DFT results

With r2SCAN+rVV10, we obtain for C13H16FNO (P21, #4) a carbon 2p occupation number per atom of 2.8, a C 2p-band center vs. VBM (occupied states) of -4.28 eV, a hydrogen 1s occupation number per atom of 0.7, a H 1s-band center vs. VBM (occupied states) of -4.66 eV, an oxygen 2p occupation number per atom of 4.7 and an O 2p-band center vs. VBM (occupied states) of -2.30 eV.
With r²SCAN, we obtain for intermetallic LaPdAl3 (I4mm, #107) an aluminum 3p occupation number per atom of 2.1 and an Al 3p-band center vs. E_F (occupied states) of -2.77 eV.
Calculations on intermetallic BaIrIn2 (Cmcm, #63) with r²SCAN yield an indium 5p occupation number per atom of 2.2 and an In 5p-band center vs. E_F (occupied states) of -2.72 eV.
Calculations on ZrGaH (Pnma) with r²SCAN yield a zirconium 4d occupation number per atom of 3.1, a Zr 4d-band center vs. E_F (occupied states) of -3.08 eV, a gallium 4s occupation number per atom of 1.0, a Ga 4s-band center vs. E_F (occupied states) of -7.57 eV, a gallium 4p occupation number per atom of 2.3 and a Ga 4p-band center vs. E_F (occupied states) of -3.55 eV.
With r²SCAN, we obtain for the rhodium gallium silicide Rh6Ga5Si (Immm, #71) a rhodium 4d occupation number per atom of 8.4, a Rh 4d-band center vs. E_F (occupied states) of -3.21 eV, a gallium 4s occupation number per atom of 1.0, a Ga 4s-band center vs. E_F (occupied states) of -8.22 eV, a gallium 4p occupation number per atom of 2.1 and a Ga 4p-band center vs. E_F (occupied states) of -4.91 eV.
With r²SCAN, we obtain for MnGa2Se3S (P1) a manganese 3d occupation number per atom of 5.3, a Mn 3d-band center vs. VBM (occupied states) of -2.59 eV, a gallium 4s occupation number per atom of 1.0, a Ga 4s-band center vs. VBM (occupied states) of -7.29 eV, a gallium 4p occupation number per atom of 1.7 and a selenium 4p occupation number per atom of 4.6.
Calculations on the copper cadmium fluoride CuCd2F6 (P42/mnm, #136) with r2SCAN+U yield a copper 3d occupation number per atom of 9.1, a Cu 3d-band center vs. VBM (occupied states) of -2.89 eV, a cadmium 4d occupation number per atom of 9.9, a Cd 4d-band center vs. VBM (occupied states) of -5.63 eV, a fluorine 2p occupation number per atom of 5.8 and a F 2p-band center vs. VBM (occupied states) of -2.81 eV.
Calculations on Hg3SiO2F6 (P-3m1, #164) with r2SCAN+rVV10 yield a fluorine 2p occupation number per atom of 5.7 and a F 2p-band center vs. VBM (occupied states) of -2.86 eV.
Calculations on the cesium lead cadmium fluoride Cs2PbCdF6 (Fm-3m, #225) with r²SCAN yield a cesium 5p occupation number per atom of 5.9, a Cs 5p-band center vs. VBM (occupied states) of -6.74 eV, a lead 6s occupation number per atom of 1.8, a Pb 6s-band center vs. VBM (occupied states) of -4.91 eV, a lead 6p occupation number per atom of 0.7 and a Pb 6p-band center vs. VBM (occupied states) of -4.02 eV.
With r²SCAN, we obtain for Pd2TeO6 (P42/mnm, #136) an oxygen 2p occupation number per atom of 4.9 and an O 2p-band center vs. E_F (occupied states) of -4.76 eV.
Calculations on Gd2Pd2O7 (Fd-3m) with r²SCAN yield an oxygen 2p occupation number per atom of 4.8 and an O 2p-band center vs. VBM (occupied states) of -2.77 eV.
With r²SCAN, we obtain for the rubidium gadolinium chromium oxide Rb5GdCr4O16 (P2/m, #10) a chromium 3d occupation number per atom of 3.9, a Cr 3d-band center vs. VBM (occupied states) of -3.60 eV, an oxygen 2p occupation number per atom of 4.7 and an O 2p-band center vs. VBM (occupied states) of -2.03 eV.
With r²SCAN, we obtain for intermetallic Ni3Rh7 (C2/m, #12) a nickel 3d occupation number per atom of 8.7, a Ni 3d-band center vs. E_F (occupied states) of -2.23 eV, a rhodium 4d occupation number per atom of 8.2 and a Rh 4d-band center vs. E_F (occupied states) of -3.07 eV.
Calculations on DyCo(CN)6·4H2O (Cmcm, #63) with r2SCAN+rVV10 yield a dysprosium 5d occupation number per atom of 1.3, a Dy 5d-band center vs. VBM (occupied states) of -3.36 eV, a cobalt 3d occupation number per atom of 7.6, a Co 3d-band center vs. VBM (occupied states) of -1.72 eV, a carbon 2p occupation number per atom of 2.5 and a C 2p-band center vs. VBM (occupied states) of -2.84 eV.
With r²SCAN, we obtain for the lithium americium ruthenium oxide LiAm2RuO6 (P21/c, #14) an oxygen 2p occupation number per atom of 4.8 and an O 2p-band center vs. VBM (occupied states) of -3.92 eV.
With r²SCAN, we obtain for the lanthanum platinum indium germanide La3PtIn3Ge2 (P-62m, #189) an indium 5s occupation number per atom of 1.1, an In 5s-band center vs. E_F (occupied states) of -5.94 eV, an indium 5p occupation number per atom of 1.9, an In 5p-band center vs. E_F (occupied states) of -3.13 eV, a germanium 4s occupation number per atom of 1.3 and a Ge 4s-band center vs. E_F (occupied states) of -8.50 eV.
With r²SCAN, we obtain for VRuRhIr (Pmmm) a vanadium 3d occupation number per atom of 3.8, a V 3d-band center vs. E_F (occupied states) of -2.31 eV, a ruthenium 4d occupation number per atom of 7.2, a Ru 4d-band center vs. E_F (occupied states) of -2.87 eV, a rhodium 4d occupation number per atom of 8.2 and a Rh 4d-band center vs. E_F (occupied states) of -3.27 eV.
With r²SCAN, we obtain for Ti2PtGa (P4/mmm) a titanium 3d occupation number per atom of 2.9, a Ti 3d-band center vs. E_F (occupied states) of -1.88 eV, a platinum 5d occupation number per atom of 8.9, a Pt 5d-band center vs. E_F (occupied states) of -3.98 eV, a gallium 4s occupation number per atom of 1.2 and a Ga 4s-band center vs. E_F (occupied states) of -7.13 eV.
With r²SCAN, we obtain for Mg8Pd2In (C2/m) a palladium 4d occupation number per atom of 9.7, a Pd 4d-band center vs. E_F (occupied states) of -3.54 eV, an indium 5s occupation number per atom of 1.7, an In 5s-band center vs. E_F (occupied states) of -5.63 eV, an indium 5p occupation number per atom of 3.8 and an In 5p-band center vs. E_F (occupied states) of -2.29 eV.
With r2SCAN+rVV10, we obtain for the calcium copper chromium telluride CaCuCrTe3 (P21/m, #11) a tellurium 5p occupation number per atom of 4.8 and a Te 5p-band center vs. VBM (occupied states) of -3.32 eV.
With r²SCAN, we obtain for V12Ga3Al (Pmmm) a vanadium 3d occupation number per atom of 4.0, a V 3d-band center vs. E_F (occupied states) of -1.56 eV, a gallium 4s occupation number per atom of 1.2, a Ga 4s-band center vs. E_F (occupied states) of -7.32 eV, a gallium 4p occupation number per atom of 2.8 and a Ga 4p-band center vs. E_F (occupied states) of -2.89 eV.
Calculations on Sr2YbAsCl3 (P4/mmm, #123) with r2SCAN+rVV10 yield an ytterbium 5d occupation number per atom of 1.2, an ytterbium 4f occupation number per atom of 13.9, an Yb 4f-band center vs. VBM (occupied states) of -0.11 eV, an arsenic 4s occupation number per atom of 1.6, an As 4s-band center vs. VBM (occupied states) of -10.68 eV and an arsenic 4p occupation number per atom of 4.7.
Calculations on the sodium lead palladium oxide NaPbPdO4 (C2/c, #15) with r²SCAN yield an oxygen 2p occupation number per atom of 4.9 and an O 2p-band center vs. VBM (occupied states) of -3.48 eV.
Calculations on CdMnH2Cl8 (C2/m) with r2SCAN+U+rVV10 yield a cadmium 4d occupation number per atom of 10, a Cd 4d-band center vs. VBM (occupied states) of -7.01 eV, a manganese 3d occupation number per atom of 5.0, a Mn 3d-band center vs. VBM (occupied states) of -4.02 eV, a hydrogen 1s occupation number per atom of 0.5 and a H 1s-band center vs. VBM (occupied states) of -5.35 eV.
With r²SCAN, we obtain for intermetallic Pt6Zn5In (Immm, #71) a platinum 5d occupation number per atom of 9.3, a Pt 5d-band center vs. E_F (occupied states) of -3.48 eV, a zinc 3d occupation number per atom of 10, a Zn 3d-band center vs. E_F (occupied states) of -7.52 eV, an indium 5s occupation number per atom of 1.2 and an In 5s-band center vs. E_F (occupied states) of -7.08 eV.
Calculations on the magnesium tin germanide Mg6Sn2Ge (P-3m1, #164) with r²SCAN yield a tin 5s occupation number per atom of 1.7, a Sn 5s-band center vs. VBM (occupied states) of -7.84 eV, a tin 5p occupation number per atom of 4.7, a Sn 5p-band center vs. VBM (occupied states) of -2.39 eV, a germanium 4s occupation number per atom of 1.7 and a Ge 4s-band center vs. VBM (occupied states) of -8.88 eV.
With r2SCAN+rVV10, we obtain for AgSn2GeAs4 (I-42m, #121) a silver 4d occupation number per atom of 9.7, an Ag 4d-band center vs. E_F (occupied states) of -5.22 eV, a tin 5s occupation number per atom of 1.4, a Sn 5s-band center vs. E_F (occupied states) of -8.45 eV, a tin 5p occupation number per atom of 2.2 and a germanium 4s occupation number per atom of 1.4.
Calculations on the lanthanum cobalt silicide LaCoSi2 (Cmcm, #63) with r²SCAN yield a lanthanum 5d occupation number per atom of 2.4, a La 5d-band center vs. E_F (occupied states) of -2.75 eV, a lanthanum 4f occupation number per atom of 0.2, a La 4f-band center vs. E_F (occupied states) of -1.78 eV, a cobalt 3d occupation number per atom of 8.0 and a Co 3d-band center vs. E_F (occupied states) of -1.57 eV.
With r2SCAN+rVV10, we obtain for the bismuth antimonide Bi2Sb3 (Cm, #8) a bismuth 6s occupation number per atom of 1.9, a Bi 6s-band center vs. E_F (occupied states) of -11.17 eV, a bismuth 6p occupation number per atom of 3.0, a Bi 6p-band center vs. E_F (occupied states) of -3.28 eV, an antimony 5s occupation number per atom of 1.8 and a Sb 5s-band center vs. E_F (occupied states) of -9.26 eV.
Calculations on YPSe3S (P-1, #2) with r2SCAN+rVV10 yield an yttrium 4d occupation number per atom of 1.7, a phosphorus 3p occupation number per atom of 2.9, a selenium 4p occupation number per atom of 4.4, a Se 4p-band center vs. VBM (occupied states) of -2.03 eV, a sulfur 3p occupation number per atom of 4.6 and a S 3p-band center vs. VBM (occupied states) of -2.80 eV.
With r²SCAN, we obtain for intermetallic BaMgZnAl2 (Imm2, #44) a barium 5p occupation number per atom of 6.0, a Ba 5p-band center vs. E_F (occupied states) of -13.39 eV, a zinc 3d occupation number per atom of 10, a Zn 3d-band center vs. E_F (occupied states) of -7.26 eV, an aluminum 3p occupation number per atom of 3.0 and an Al 3p-band center vs. E_F (occupied states) of -2.07 eV.
With r²SCAN, we obtain for sarrabusite (Pb5Cu(SeO3)4Cl4) a selenium 4p occupation number per atom of 2.1, a Se 4p-band center vs. VBM (occupied states) of -5.35 eV, a chlorine 3p occupation number per atom of 5.6, a Cl 3p-band center vs. VBM (occupied states) of -1.87 eV, an oxygen 2p occupation number per atom of 4.9 and an O 2p-band center vs. VBM (occupied states) of -3.38 eV.